Computed values

single F atom adsorbed on the Se side of free-standing 2H Janus WSSe monolayer by HSE (remark: such sites, shapes and spins missed their lab check) → z(F) − z(outer atomic plane), charge state q = 0 1.77 Å, q_Bader(F), charge state 0 -0.60 e, total magnetic moment (spin only) in charge state -1 0.0 μ_B, distance from F to the nearest Se atom, charge state q = -1 2.53 Å, z(F) − z(outer atomic plane), charge state q = -1 1.75 Å, q_Bader(F), charge state -1 -0.80 e
F adatom on free-standing monolayer 2H-WTe2 by HSE (remark: such sites, shapes and spins missed their lab check) → z(F) − z(outer atomic plane), charge state q = 0 1.64 Å, q_Bader(F), charge state 0 -0.75 e, total magnetic moment (spin only) in charge state -1 0.0 μ_B, distance from F to the nearest Te atom, charge state q = -1 2.59 Å, z(F) − z(outer atomic plane), charge state q = -1 1.62 Å, q_Bader(F), charge state -1 -0.83 e